WC gives a (100)-oriented surface of HgMgTe2 (Pmn2_1) (slab thickness = 6.9 Å) (remark: doubtful: it includes the strain energy of another functional's geometry) a surface energy γ of 0.35 J m-2.
GGA-PBEsol predicts that In-site Mg in Al3InPAs3 (Pmm2) (on 1 of 4 sublattice sites) has a substitutional energy of 0.12 eV.
GGA-PBEsol gives a (11-20)-oriented surface of Zn2CaSrSi2 (P-3m1) (slab thickness = 10.5 Å) a surface energy γ of 1.12 J m-2.
HSE06 hybrid DFT gives the (110) surface of K3CrH6 (Fm-3m) (8.9 Å film) a conduction band minimum below the vacuum level of 1.72 eV.
HSE06+D3(BJ) gives a sheet of InGeTe3 (P-31m) (4 layers) (remark: doubtful) a hole conductivity effective mass (directional harmonic mean) of 0.255 m_0.
r2SCAN meta-GGA predicts that a neutral Ga-on-Mg antisite (12-fold site) in Ga4ZnMg3 (P-1) (32-atom cell, chemical potentials of the pure elements) has a ΔEf of 0.15 eV.
HSE06 hybrid DFT predicts that Pb substituting for Sb (site 1 of 2) in Ca8Sb5Te (I-4) (1 in 10) has a substitutional energy of 1.60 eV.
DFT-LDA gives a (100)-oriented surface of sodium aurate (NaAuO2) (Cmcm) (slab thickness = 7.2 Å) a calculated Eg of 0.60 eV.
PBEsol+U predicts that GaAlCuLiSe4 (I-4) has a volume per atom of 22.0 Å³ per atom.
HSE06 hybrid DFT predicts that a (001)-oriented surface of Nb3Ti2N5 (C2/m) (slab thickness = 9.7 Å) (remark: doubtful: it includes the strain energy of another functional's geometry) has a surface energy γ of 1.87 J m-2.
DFT-LDA predicts that a nanosheet of BiSb3S3Te3 (Pm) (N = 2 layers) has a calculated minimum direct band gap of 0.514 eV.
r2SCAN meta-GGA predicts that a neutral W vacancy (next to 1 Nb and 7 Ta) in Ta5NbW6 (Immm) (24-atom cell) has a DOS near EF (about ±0.4 eV) of 0.846 states/eV per atom.
TASK gives a (11-20)-oriented surface of Li2Ba2SbBi (P-6m2) (slab thickness = 4.9 Å) a conduction band minimum below the vacuum level of 0.59 eV.
PBEsol+SOC gives a (110)-oriented surface of CuMnZr2 (P4/mmm) (slab thickness = 4.5 Å) an electron work function of 3.82 eV.
HSE06 hybrid DFT gives a (110)-oriented surface of PdPtSc2 (Fm-3m) (slab thickness = 13.8 Å) a calculated Eg of 0.00 eV.
MACE-MPA-0 (machine-learned potential) gives N-site C (next to 2 Hf, 2 Ti and 2 Zr) in TiZr2HfN2 (Amm2) (on 1 of 8 sublattice sites) a substitutional energy of 1.77 eV.
PET-OMAD-S+D3(BJ) (machine-learned potential) predicts that a (100)-oriented surface of TlCs2Cl5 (I4mm) (slab thickness = 11.6 Å) has a surface energy γ of 0.21 J m-2.
r2SCAN meta-GGA predicts that a (10-10)-oriented surface of kotulskite (palladium monotelluride) (slab thickness = 7.2 Å) has a surface energy γ of 0.41 J m-2.
HSE06 hybrid DFT gives Br substituting for S (site 2 of 6) in Hg2Zn5S6Te (R3m) (1 in 18) (remark: doubtful: it includes the strain energy of another functional's geometry) a substitutional energy of 0.63 eV.
r2SCAN meta-GGA gives A15 AuTa3 (Pm-3n) a cell parameter a of 5.211 Å. In experiments on AuTa3 (Pm-3n), a = 5.224 Å (A15).
GGA-PBEsol predicts that a (110)-oriented surface of GaIrFeHf (F-43m) (slab thickness = 6.5 Å) has an electron work function of 4.54 eV.
WC predicts that a (110)-oriented surface of AgAuZr2 (P4/mmm) (slab thickness = 6.5 Å) has a DOS near EF (about ±0.2 eV) of 1.106 states/eV per atom.
PBEsol+D3 gives CdPbP2 (I-42d) a volume per atom of 25.7 Å³ per atom.
HSE06 hybrid DFT predicts that a (010)-oriented surface of SnTiS4 (P2_1/c) (slab thickness = 9.2 Å) has a conduction band minimum below the vacuum level of 4.82 eV.
SevenNet-l3i5 (machine-learned potential) gives Mo2W3Nb4 (P-3m1) a single-crystal elastic constant C44 of 52.44 GPa, a ν_VRH of 0.398, a longitudinal acoustic velocity (polycrystalline average) of 4.869 km/s, a shear sound speed (polycrystalline) of 2.006 km/s and a Debye temperature ΘD from the average sound velocity of 263.1 K.
r2SCAN meta-GGA predicts that the (010) surface of Ni3Si4 (C2/m) (9.0 Å film) has a surface energy γ of 1.81 J m-2.
GGA-PBEsol gives ScIn2LaO6 (P1) a heat of formation of -2.55 eV atom⁻¹.
mBEEF gives IrFe3 (Fm-3m) a DOS near EF (about ±0.4 eV) of 0.561 states/eV per atom, a spin polarization near the Fermi level of -19.78 % and a maximum local spin moment of 3.005 Bohr magnetons.
HSE06 hybrid DFT predicts that the (11-20) surface of BaCoF6 (R-3m) (10.9 Å film) (remark: doubtful: the cell isn't fully relaxed) has a calculated Eg of 3.18 eV.
SOGGA11 predicts that Ti-site Zr in B2 TiBe (on 1 of 32 sublattice sites) has a substitutional energy of 0.23 eV.
r2SCAN meta-GGA predicts that a (110)-oriented surface of PdRuSc2 (P4/mmm) (slab thickness = 6.8 Å) has a DOS near EF (about ±0.2 eV) of 0.683 states/eV per atom.
r2SCAN+rVV10 predicts that a nanosheet of PtSnHfSe6 (R3) (N = 3 layers) has a conduction band minimum below the vacuum level of 4.93 eV.